Simulation summary

PtHgF6 (space group R-3) by PBEsol (remark: without LO-TO splitting) -> top zone-centre optical mode 579 cm-1
Sn$_{4}$S$_{5}$Te$_{3}$ (space group P3m1, #156), +2% uniaxial deformation along [1$\bar{1}$00] by r²SCAN+D3(BJ) -> volume 26.5 Å3/atom
Pb2SnTiO6 (space group R3m) by PBEsol -> formation energy from the elements -1.95 eV atom⁻¹
La$_{10}$Ag$_{8}$ZnPt (space group I4/mmm, #139) by HISS -> DOS within ~0.4 eV of E$_{F}$ 0.675 states/eV per atom
TiHf$_{2}$TaSi$_{4}$ (space group Pmmm, #47), +0.75% uniaxial deformation along [100] by optB88-vdW -> DOS within ~0.2 eV of E$_{F}$ 0.516 states/eV per atom
MnRh$_{2}$Ga (space group I4/mmm, #139) by r²SCAN -> density ρ 10.02 g/cm³, mean nearest-neighbour distance 2.610 Å, a 4.262 Å, unit cell dimension c 6.027 Å, mean Mn-site bond distance (CN = 12) 2.745 Å
PbMoF$_{6}$ (space group P312, #149), -3% uniaxial deformation along [0001] by HSE06 -> calculated energy gap 2.08 eV
GaAs$_{5}$Se$_{6}$Te$_{3}$ (space group P3m1, #156), under biaxial strain of +3% in the (0001) plane by B3LYP -> calculated energy gap 1.01 eV